crystal	system	theory	remark	log10 of the rate of crossing the barrier in s⁻¹ (from the gas at 1 Torr, per free site, 25 °C)	log10 of the rate of crossing the barrier in s⁻¹ (from the gas at 1 Torr, per free site, 250 °C)	log10 of the rate of crossing the barrier in s⁻¹ (from the gas at 1 Torr, per free site, 600 °C)	log10 of the rate constant of crossing the barrier in s⁻¹ (from the adsorbed state, 25 °C)	log10 of the rate constant of crossing the barrier in s⁻¹ (from the adsorbed state, 250 °C)	log10 of the rate constant of crossing the barrier in s⁻¹ (from the adsorbed state, 600 °C)
amorphous SiO2 with 4.1 OH per nm²	etch step (*O)SiF3 + HCl(g) → *OH + SiClF3(g) (HCl breaking the last Si-O back bond; once the site has reacted with 2 HF), at a site where one Si atom starts bonded to F at 1.57, F at 1.57, F at 1.57, O at 1.59 Å, 1.45 nm² cell	transition-state theory on r2SCAN+rVV10	this method missed its lab check on barriers; one patch of a glass that a learned potential made; one site of one small amorphous model; the surface is metastable, as it has a lower form	-12.9	-6.6	-3.1	-12.6	-2.0	3.7